{"formula": "CuCo₂F₆", "sg": "#136", "xc": "r2SCAN+U", "heat of formation [eV per atom]": -2.18}